Formula  Space group  System  Theory  Remark  Bulk elastic modulus [GPa]  measured
AuTi₃C  No. 221  -  optB88-vdW  -  175  -
Cd4Sb6ICl  C2  -  PET-OMat-S (machine-learned potential)  -  21  -
SiSn2GeO8  Cmm2  -  SevenNet-0 (machine-learned potential)  -  193  -
Mn  Im-3m  -  MEAM (force field)  -  136  Mn (α, I-43m): bulk modulus 120 GPa
Al₂Ga₅SbAs₆  No. 160  -  SevenNet-0 (machine-learned potential)  -  55  -
Sr3NBi  Pm-3m  -  DFT (PBEsol)  -  48  -
TaScBa₂O₆  No. 123  -  DFT (PBEsol)  -  159  -
Pd₅Fe₄Mn  No. 10  -  MACE-MPA-0 (machine-learned potential)  -  160  -
L12 Ga₃Sc  -  cell parameters taken from ScAl₃  DFT (PBE)  -  77  -
AlGaIn₂Sb₄  No. 1  -  PET-OMat-S (machine-learned potential)  -  40  -
Co₃Nb  No. 221  cell parameters taken from NbIr₃  DFT (PBEsol)  -  70  -
GaTaB₄  No. 47  -  MACE-MPA-0 (machine-learned potential)  doubtful: it relaxed to a cell whose proportions differ from the given one's by over 8%  264  -
In₆Sb₅Bi  No. 115  -  PET-OMAD-S (machine-learned potential)  -  44  -
zinc-blende GaN  F-43m  at 10 GPa  DFT (PBEsol)  -  230  GaN (P63mc) at ambient pressure: bulk modulus 180 GPa
Al₂Tl₂AuCo  No. 166  -  MACE-MPA-0 (machine-learned potential)  -  44  -
PbSb  No. 225  -  DFT (PBE)  -  42  -
Ti2CdPb  Pmmm  -  WC  -  102  -
SnRuBa₂O₆  No. 225  -  MACE-MPA-0 (machine-learned potential)  -  129  -
AlIn₃PSb₃  No. 25  -  PET-OMAD-S (machine-learned potential)  -  47  -
h-boron nitride  No. 194  P63/mmc before relaxation  GFN1-xTB (tight binding)  -  127  bulk modulus 36.5 GPa (hexagonal)
Li2TaSbO6  R-3  -  MACE-MPA-0 (machine-learned potential)  -  136  -
Al₂InScN₄  No. 82  -  PET-OMAD-S (machine-learned potential)  -  164  -
PbCdAg₂  No. 25  -  DFT (PBE)  -  54  -
In4GaSc3N8  P3m1  -  PET-OMAD-S (machine-learned potential)  -  141  -